Calculated properties

DFT (PBEsol) gives PtPd2 [P-3m1] ((0001) biaxial strain, ε_∥ = +3%, ε_⊥ = 0) a lowest optical phonon at the zone centre (negative if imaginary) of 78.88 cm⁻¹.
LAK gives TaWNb2C4 [Pmm2] a density of states within about 0.2 eV of the Fermi level of 0.599 states/eV per atom.
PET-OMat-S (machine-learned potential) predicts that LaRuNi [Imma] has a shear modulus (Hill average) of 33.19 GPa, a Young's modulus (Hill average) of 90.85 GPa, a Poisson's ratio (Hill average) of 0.369, a longitudinal speed of sound in a polycrystal of 4.141 km/s, a transverse speed of sound in a polycrystal of 1.889 km/s and an elastic Debye temperature of 242.9 K.
mBEEF predicts that W2AlC [P63/mmc] ((10-10) biaxial strain, ε_∥ = -2.25%, ε_⊥ = 0) has a theoretical band gap of 0.00 eV.